Cr2RhPt in Pmm2 by r2SCAN meta-GGA → Cr spin moment magnitude (with SOC) 2.92 Bohr magnetons